Simulation summary

| compound | symmetry | system | method | volume [Å³ per atom] |
|---|---|---|---|---|
| SnSi3Ge4 | Amm2 | -3% biaxial strain in the (001) plane | GFN1-xTB (tight binding) | 23 |